* Cd₃Zn₃S₅Se [P3m1]: LDA CBM effective mass 0.11 m_0
* Ge3SiO8 [P2/m], +1% biaxial strain in the (100) plane: HSE06@PBE calculated electronic band gap 4.05 eV
* YScInN₃ (yttrium scandium indium nitride) [Imm2]: PBEsol E_form -1.23 eV per atom
* Fe-Pt-Ni compound Fe₃PtNi [P4mm]: PBEsol average volume per atom 12.0 Å3/atom